Task: estimate the DFT-r2SCAN result for the manganese–lithium complex (Mn_Ga–Li_Ga) in wurtzite gallium nitride [P6_3mc, hexagonal] (charge 0, Cs symmetry, local vibrational mode: the 5th highest of 7, in a phonon gap).
Answer: mode kinetic energy fraction on the defect Li 0.33, normalized kinetic energy distribution (KED) weight in the mode for a neighboring N atom 2.00 Å away from the defect's Li 0.20, proportion of the vibrational mode's kinetic energy carried by an N neighbour 1.99 Å away from the Li of the defect (greater share of 2 such neighbours) 0.07, kinetic energy distribution (KED) fraction for one gallium atom in the vicinity of the defect 0.06, mode kinetic energy fraction on N at 1.99 Å from the defect Li atom (lower value of 2 such neighbors) 0.05 and inclination to the c axis of the motion of the lithium atom in the defect 34 °

Task: estimate the DFT-PBEsol result for a single Pt adatom on the Rh(110) surface (remark: the same calculation in r2SCAN+rVV10 missed its lab check on barriers).
Answer: ΔE_hop, easy direction 0.819 eV, Ea for hopping along the second-fastest diffusion direction 1.670 eV and E_exch, barrier for swapping with a top-layer atom 0.968 eV

Task: estimate the harmonic transition-state theory on rev-vdW-DF2 result for the reaction AlCpI2* → AlI2* + (Cp)* on Al/Ir-terminated IrAl(110) (remark: this method missed its lab check on barriers; an adsorbate's ring lies on the surface, and has nearly left its metal; further bonds break past the saddle).
Answer: 200 °C forward rate constant, log10(k/s⁻¹) 5.8, 300 °C forward rate constant, log10(k/s⁻¹) 7.2 and 400 °C forward rate constant, log10(k/s⁻¹) 8.1

Q: What does HSE06 at r2SCAN's lattice give for Hf on Al's site next to interstitial O in alpha-Al2O3 [R-3c] (charge +2, C1 symmetry, local vibrational mode: the only one, mainly a stretch of O-O) (remark: its lab check passed, but had no case like this)?
A: The harmonic vibrational frequency is 1159 cm-1.

Task: estimate the harmonic transition-state theory on rev-vdW-DF2 result for the reaction AlH(MeCp)* → Al(MeCp)* + H* on Al-terminated D023-ZrAl3(110) (remark: this method missed its lab check on barriers).
Answer: 200 °C forward rate constant, log10(k/s⁻¹) 10.9, 300 °C forward rate constant, log10(k/s⁻¹) 11.3, 400 °C forward rate constant, log10(k/s⁻¹) 11.6 and log₁₀(k_−1/s⁻¹), reverse step, per site with θ = 1 for each reacting adsorbate, T = 300 °C 11.6

Task: estimate the rev-vdW-DF2 result for the loss of one H atom from adsorbed CH2 to the Si/Ti-terminated Ti5Si3(0001) surface, leaving CH* and H* (remark: this method missed its lab check; the program warned about an electronic state).
Answer: intrinsic activation energy of the surface step, from the adsorbed reactant 0.52 eV

Task: estimate the r2SCAN+rVV10 result for non-polar orthorhombic (Pbcn) Hf0.5Zr0.5O2 with Ca on 3.12% of the cation sites and Ta on 6.25% of the cation sites (stress-free, one quasi-random Zr15Hf14Ta2CaO64 cell) (remark: not checked against measurements).
Answer: relative energy (polar Pca2_1 phase = 0) 82.6 meV per formula unit

Task: estimate the G0W0@ωB97X-D3(BJ)//ωB97X-D3(BJ) result for gaseous SBr (name: sulfur monobromide) (remark: not checked against measurements).
Answer: EB of occupied level 7 (numbered from the HOMO, degenerate levels grouped) 13.8 eV, EB of occupied level 8 (numbered from the HOMO, degenerate levels grouped) 14.1 eV, EB of occupied level 9 (numbered from the HOMO, degenerate levels grouped) 20.7 eV, EB of occupied level 10 (numbered from the HOMO, degenerate levels grouped) 21.7 eV and EB of occupied level 11 (numbered from the HOMO, degenerate levels grouped) 26.3 eV

Task: estimate the DD-PBE0 on r2SCAN geometries result for an W atom inserted into amorphous Zr2Al2O7 (charge q = +5, average of all cells) (remark: not checked against measurements; a learned potential made the glass; a saddle is unconfirmed; a lower path may be missing).
Answer: migration energy barrier to a distance of 10 Å, referenced to the lowest site 8.10 eV

Q: What does RPBE on r2SCAN geometries give for an Hf atom inserted into amorphous ZrB2 (relaxed from the largest voids, site-averaged) (remark: not checked against measurements; a learned potential made the glass; the glass settled further at some sites)?
A: The incorporation energy with respect to bulk Hf is 0.10 eV.

Q: What does PBEsol ΔSCF on r2SCAN geometries give for the hafnium–beryllium complex (Hf_Ga–Be_Ga) in beta-gallium oxide (charge 0, on the Ga site with 6 O at 1.94 to 2.08 Å and the Ga site with 4 O at 1.84 to 1.87 Å, atom: Hf with 6 O at 1.97 to 2.25 Å, part of the defect) (remark: such values missed their lab check, which had only other elements; the frozen core may make Hf's shifts 10 to 20% too large)?
A: The Hf 4f core-level shift with respect to Hf_Ga in the +1 charge state is -0.45 eV.

Task: estimate the result of a mean-field microkinetic model on RPBE//rev-vdW-DF2 (worse than guessing on published processes) for thermal ALD of TiSi on Si-terminated TiSi(210) (axes b < c < a) from TiCpCl3, then SiH3N(CH3)2 (doses: 10 Pa for 2 s then 100 Pa for 10 s, with 5 s purges) (remark: this model missed its lab check; the model has no sink for the precursor's carbon, so any that stays limits growth; some by-products' volatility is assumed; no growth of TiSi, with solid C favoured; that may be false, as this functional puts deposition too far uphill).
Answer: net Si loading per cycle at T = 300 °C 0.010 atoms/nm² and net Ti loading per cycle at T = 300 °C 0.0051 atoms/nm²

Task: estimate the ωB97X-D3(BJ) result for the gas-phase oxidative addition Ir(C2H4)(acac) + HI → IrH(C2H4)(acac)I (acac: acetylacetonate).
Answer: reaction entropy change ΔS at 298 K and a pressure of 1 bar -152.0 J/(mol K) and ΣZPE(products) − ΣZPE(reactants) 13.5 kJ mol⁻¹

Task: estimate the r2SCAN+rVV10 result for polar orthorhombic (Pca21) Hf0.5Zr0.5O2 ((101) film, +1% biaxial strain, Hf16Zr16O64 SQS cell, homogeneous polarization switching via Pbcm with O crossing the cation planes).
Answer: average volume per cation in the transition-state structure 33.39 Å^3 and calculated bandgap energy (at the transition state) 4.64 eV

Q: What does DFT-r2SCAN give for the recoil ejection of SiH from the surface of H-passivated 2×1 Si(100) surface with each dimer atom capped by a single H (group recoil of SiH at polar 50° from the outward normal, random open azimuth, Si of the group 1.39 Å below the topmost atom with 3 bonds to surface Si atoms, 1.18 nm² slab cell, 0 K) (remark: Bader's method divides the host's own bonds unreliably)?
A: The net atomic charge from Bader analysis of the Si atom about to be kicked is 0.60 e and the average QTAIM charge of the Si atoms directly bonded to it before the impulse is 0.22 e.

Q: What does ωB97M-V//ωB97X-D3(BJ) give for the gas-phase reaction Ru(dmpd)2 + Si(OH)(NH2)3 → Ru(OSi(NH2)3)(dmpd) + Hdmpd (second reactant: a molecular model of a silanol on nitride; surface modeled: silicon nitride; Hdmpd: 2,4-dimethyl-1,3-pentadiene, dmpd: 2,4-dimethylpentadienyl) (remark: not checked against measurements; the new group bends back onto the metal, which a surface may not allow)?
A: The ΔH_rxn at 298 K is 85.1 kJ mol⁻¹, the Gibbs free energy of reaction at 100 °C and 1 bar is 68.2 kJ mol⁻¹, the Gibbs free energy of reaction at 200 °C and 1 bar is 65.2 kJ mol⁻¹, the Gibbs free energy of reaction at 300 °C and 1 bar is 62.5 kJ mol⁻¹ and the Gibbs free energy of reaction at 400 °C and 1 bar is 60.2 kJ mol⁻¹.

Q: What does PBEsol on HSE06 geometries give for Al on Zr's site next to N on O's site in monoclinic ZrO2 [P21/c] (charge +1, spin 1/2, on the O site with 3 Zr at a mean 2.09 Å, about C1 symmetry, nucleus: Zr with 6 O at 2.03 to 2.30 Å and 1 N at 2.24 Å, 2.24 Å from the atom with the most spin) (remark: this charge is never the stable one; the isotropic part lacks core polarization)?
A: The ⁹¹Zr anisotropic hyperfine coupling constant b (A∥ = a + 2b) is 0.56 MHz.

Task: estimate the rev-vdW-DF2 result for Ti(CH3NCH2)(N(CH3)2)Cl2 adsorbed on Si-terminated C49-TiSi2(021) (axes a < c < b) (remark: this method missed its lab check).
Answer: ΔEf (vs. Ti(s), CH4(g), NH3(g), HCl(g), H2(g)) -1.48 eV

Task: estimate the DFT-r2SCAN result for an O atom (bonded to 2 In and 1 Ga; to 1 In and 2 Ga without the defect; 3.84 Å from the defect) at interstitial H (charge -1; as H on metal; nearest metals In at 1.7 Å, Ga at 2.3 Å, Ga at 2.7 Å, Ga at 2.9 Å and Ga at 3.0 Å) in amorphous InGaO_x (In/Ga = 1/5) (remark: not checked against measurements; a learned potential made the glass; usually not the lowest form at this charge; includes a lasting rearrangement of the glass; without the cell's charged background, about 0.2 eV higher per unit of positive charge; with the core hole its sign may differ).
Answer: initial-state O 1s core-level binding energy shift relative to the O average in the defect-free film -0.04 eV and initial-state O 1s core-level shift (CLS) from the same atom's binding energy in the pristine structure 0.43 eV

Q: What does PBEsol on HSE06 geometries give for a substitutional cobalt impurity at the aluminum site in 2H-aluminum nitride (charge -2, spin 1, about C1 symmetry, nucleus: Al with 4 N at 1.81 to 1.92 Å, 3.02 Å from the atom with the most spin)?
A: The aluminum-27 nuclear quadrupole coupling eQV_zz/h is -7.07 MHz and the spin-up minus spin-down electron count in the atom's Voronoi cell is -0.003 electrons.

Task: estimate the DFT-r2SCAN result for cadmium sulfide [P6_3mc, hexagonal] (wurtzite, uniaxial tension along [2-1-10], all other stress components relaxed).
Answer: d(Cd–S) of the most stretched bond at tensile strain ε = 0% 2.543 Å, d(Cd–S) of the most stretched bond at tensile strain ε = 1% 2.547 Å, d(Cd–S) of the most stretched bond at tensile strain ε = 2.5% 2.553 Å, d(Cd–S) of the most stretched bond at tensile strain ε = 5% 2.564 Å, d(Cd–S) of the most stretched bond at tensile strain ε = 7.5% 2.578 Å and d(Cd–S) of the most stretched bond at tensile strain ε = 10% 2.594 Å

Task: estimate the harmonic transition-state theory on rev-vdW-DF2 result for bond scission C2H2* → CHC* + H* on Ru/Si-terminated CsCl-structure RuSi(110) bearing 9.3 coadsorbed SiCl per nm² (A = 0.97 nm²) (remark: this method missed its lab check on clean surfaces' barriers; the surface itself rearranges; the layer rearranges into a lower form than its reference; the layer has a lower arrangement that the search missed).
Answer: 200 °C forward rate constant, log10(k/s⁻¹) -2.1, 300 °C forward rate constant, log10(k/s⁻¹) 0.7 and 400 °C forward rate constant, log10(k/s⁻¹) 2.7

Task: estimate the DFT-r2SCAN result for interstitial oxygen in cobalt disilicide [Fm-3m, cubic] (H2O/H2 atmosphere at 1 bar per gas, in the absence of compound formation) (remark: not checked against measurements).
Answer: log10 of the equilibrium concentration of dissolved O in atoms per host atom at 100 °C -18.2, log10 of the equilibrium concentration of dissolved O in atoms per host atom at 400 °C -10.4 and log10 of the equilibrium concentration of dissolved O in atoms per host atom at 800 °C -6.7

Task: estimate the LC-ωPBE-D3(BJ)/SMD//B3LYP-D4 result for the aqueous oxidation of the Si-H bond of Si(OH)3-H by H2O2 with F⁻ (3 further explicit waters, etchant at 1 mol/L, its parts already together, multistep oxidation) (remark: this method missed its lab check).
Answer: overall free-energy barrier ΔG‡ (25 °C, largest climb from the reactants or any earlier minimum) 122.6 kJ mol⁻¹ and common logarithm of the transition-state theory (TST) rate per bond per second with 1 molar pre-associated etchant at 25 °C -8.7